When an Ag_Pd center (site 3 of 3) in Sr2Pd4Sn3As (space group #115) (on 1 of 16 sublattice sites) is calculated with r2SCAN, the ΔE_sub is 1.0 eV.
We ran r2SCAN on an Au_Pd center (next to 2 In and 10 Pd) in Pd5In (space group #155) (on 1 of 20 sublattice sites) and found that its ΔE_sub is 0.0 eV.